When arsenic substituting for silicon (As<sub>Si</sub>) (6-fold site) in Yb<sub>3</sub>Cu<sub>4</sub>Si<sub>4</sub> (C2/m) (1-in-12 replacement) is calculated with PBEsol (remark: doubtful: two programs disagree under PBEsol), the ΔE<sub>sub</sub> is -0.55 eV. When platinum substituting for silver (Pt<sub>Ag</sub>) (14-fold site) in Sc<sub>4</sub>ZrAg<sub>3</sub> (P4/mmm) (1-in-12 replacement) is calculated with SOGGA11 (remark: doubtful: it includes the strain energy of another functional's geometry), the ΔE<sub>sub</sub> is -2.07 eV. When lead substituting for tantalum (Pb<sub>Ta</sub>) in L12 TaCo<sub>3</sub> (Pm-3m) (1-in-8 replacement) is calculated with r2SCAN+rVV10, the ΔE<sub>sub</sub> is 3.28 eV. We ran PBEsol on beryllium substituting for gold (Be<sub>Au</sub>) in yuanjiangite (AuSn) (1-in-16 replacement) and found that its ΔE<sub>sub</sub> is 0.88 eV. We ran PET-OMat-S (machine-learned potential) on La substituting for Ba in BaGa3Al4 (P4/mmm) (1 in 4) and found that its ΔE<sub>sub</sub> is -0.32 eV. We ran r²SCAN on magnesium substituting for manganese (Mg<sub>Mn</sub>) in Mn<sub>4</sub>Ir<sub>7</sub>Ge<sub>6</sub> (Im-3m) (1-in-8 replacement) (remark: not the ground state) and found that its ΔE<sub>sub</sub> is -0.49 eV. We ran HSE06 on Sb substituting for P in Cu3P (P63cm) (1 in 6) (remark: doubtful: it includes the strain energy of another functional's geometry) and found that its ΔE<sub>sub</sub> is 1.02 eV. When tin substituting for silicon (Sn<sub>Si</sub>) (4-fold site) in Mo<sub>2</sub>CoNiSi<sub>2</sub> (R3m) (1-in-8 replacement) is calculated with HSE06 (remark: doubtful: it includes the strain energy of another functional's geometry), the ΔE<sub>sub</sub> is 0.74 eV. We ran HSE06 on tin substituting for hafnium (Sn<sub>Hf</sub>) in Ca<sub>3</sub>Hf<sub>2</sub>TaN<sub>6</sub> (C2/m) (1-in-6 replacement) and found that its ΔE<sub>sub</sub> is 5.63 eV. When silver substituting for copper (Ag<sub>Cu</sub>) (site 1 of 2) in SrCu<sub>3</sub>O<sub>4</sub> (Cmmm) (1-in-12 replacement) is calculated with SevenNet-l3i5 (machine-learned potential), the ΔE<sub>sub</sub> is 1.06 eV. When Hg substituting for Al in chalcopyrite CuAlSe2 (I-42d) (1 in 8) is calculated with HSE06 (remark: doubtful: it includes the strain energy of another functional's geometry), the ΔE<sub>sub</sub> is 2.83 eV. When Si substituting for C (site 2 of 2) in Hf5Ga2C3 (C2/m) (1 in 9) is calculated with optPBE-vdW (remark: doubtful: it includes the strain energy of another functional's geometry), the ΔE<sub>sub</sub> is 3.19 eV. We ran LDA on scandium substituting for molybdenum (Sc<sub>Mo</sub>) in cubic perovskite BaMoO<sub>3</sub> (Pm-3m) (1-in-8 replacement) (remark: doubtful: it includes the strain energy of another functional's geometry) and found that its ΔE<sub>sub</sub> is -4.17 eV. When Sn substituting for Mg (next to 3 Mg, 3 Pd and 1 Zn) in Mg6Pd2Zn (P-3m1) (1 in 24) is calculated with HSE06, the ΔE<sub>sub</sub> is -0.17 eV. We ran r²SCAN on magnesium substituting for copper (Mg<sub>Cu</sub>) in CuMoO<sub>4</sub>-III (1-in-4 replacement) (remark: not the ground state) and found that its ΔE<sub>sub</sub> is -4.90 eV. When cadmium substituting for indium (Cd<sub>In</sub>) (site 3 of 3) in ordered In<sub>0.75</sub>Al<sub>0.25</sub>P<sub>0.5</sub>Sb<sub>0.5</sub> (Pm) (1-in-12 replacement) is calculated with r2SCAN+SOC (remark: doubtful: it includes the strain energy of another functional's geometry), the ΔE<sub>sub</sub> is 0.46 eV. When indium substituting for niobium (In<sub>Nb</sub>) in 2H-NbS<sub>2</sub> (1-in-8 replacement) is calculated with r2SCAN+D3(BJ), the ΔE<sub>sub</sub> is 3.75 eV. We ran r²SCAN on silicon substituting for carbon (Si<sub>C</sub>) in Hf<sub>3</sub>AlCN (P-3m1) (1-in-8 replacement) (remark: doubtful) and found that its ΔE<sub>sub</sub> is 3.89 eV. When phosphorus substituting for sulfur (P<sub>S</sub>) (next to 2 Ca and 4 Ge) in Ca<sub>3</sub>GeS<sub>4</sub> (Pmm2) (1-in-16 replacement) is calculated with MS2 (remark: doubtful: it includes the strain energy of another functional's geometry), the ΔE<sub>sub</sub> is 1.80 eV. We ran r2SCAN+rVV10 on tin substituting for bismuth (Sn<sub>Bi</sub>) (site 4 of 4) in Bi<sub>8</sub>Te<sub>3</sub> (C2/m) (1-in-24 replacement) (remark: doubtful) and found that its ΔE<sub>sub</sub> is 0.43 eV. We ran LDA on Hg substituting for Cu (site 1 of 2) in Cu3PS4 (Pmn21) (1 in 12) (remark: doubtful: it includes the strain energy of another functional's geometry) and found that its ΔE<sub>sub</sub> is 1.91 eV. We ran r2SCAN+rVV10 on zinc substituting for manganese (Zn<sub>Mn</sub>) in Ti<sub>2</sub>MnIr<sub>2</sub>CoAl<sub>2</sub> (P-4m2) (1-in-4 replacement) (remark: doubtful: it includes the strain energy of another functional's geometry) and found that its ΔE<sub>sub</sub> is -1.17 eV. When cadmium substituting for indium (Cd<sub>In</sub>) in Zr<sub>4</sub>InN<sub>2</sub> (Cmcm) (1-in-4 replacement) is calculated with TM (remark: doubtful: it includes the strain energy of another functional's geometry), the ΔE<sub>sub</sub> is 0.48 eV. When arsenic substituting for phosphorus (As<sub>P</sub>) in Mg<sub>2</sub>Cu<sub>3</sub>P (P6<sub>3</sub>/mmc) (1-in-6 replacement) is calculated with r²SCAN, the ΔE<sub>sub</sub> is 0.28 eV.